DFT results

We ran RPBE on interstitial N at the coincidence interface of Si-terminated CoSi2(111) with β-Si3N4(0001) (one solute atom per 0.49 nm², matched at 4:1 surface cells, rotated by 0°, Si3N4 strained by -1.2% and -1.2%) (remark: not checked against measurements; an idealized interface, with no sites tried inside the Si3N4; depends on the coverage, as the cell is narrow) and found that its segregation energy from its most stable form, which pushes one Co off its site into an interstice, in bulk CoSi2 (negative if bound) (most stable site) is -1.68 eV.